| Compound | Space group | Theory | N(EF) [per eV per atom] |
|---|---|---|---|
| CuPt4Pd3 | C2/m | r2SCAN | 1.33 |
| HfSc3 | Imm2 | r2SCAN | 0.95 |
| Ca2Au4In3 | Cmce | r2SCAN | 0.39 |
| SnIn3Cu4 | Pmm2 | r2SCAN | 0.30 |
| LaRhGa2Si | Imm2 | r2SCAN | 0.43 |
| Ga3Ag4Mg | C2/m | r2SCAN | 0.29 |
| TlBe2Zr2 | Cmmm | r2SCAN | 0.47 |
| Ca3Ru | Pnma | r2SCAN | 0.58 |
| Zn12Au5Ca2 | R-3m | r2SCAN | 0.29 |
| Fe2MnTi | P4/mmm | r2SCAN | 0.92 |
| Zn17Ga2 | R-3m | r2SCAN | 0.27 |
| Sn2Ag2Ca | I4/mmm | r2SCAN | 0.34 |
| Fe11CrY | Imm2 | r2SCAN | 0.45 |
| NiSn | P6/mmm | r2SCAN | 0.61 |
| MnAgTe4 | C2/m | r²SCAN+rVV10 | 0.38 |
| Ta2RhTe6 | C2/m | r²SCAN+rVV10 | 0.43 |